Calculated properties

Formula	Symmetry	Theory	Remark	N(E) within ~0.2 eV of E_F [states/eV per atom]
TaVMoGa₄	I-4m2	MS0	doubtful: the average over energy may be far from the value at the Fermi level itself, and can even change the other way	0.641